ordered Zn<sub>0.75</sub>Cd<sub>0.25</sub>Te (space group P-43m) / bond-order (force field) / excess enthalpy over a mechanical mixture of F-43m CdTe and F-43m ZnTe 3.573 meV/atom